DFT results

Formula  Theory  Mean bond distance [angstrom]
Te0.9As0.1 glass  r²SCAN+rVV10  2.772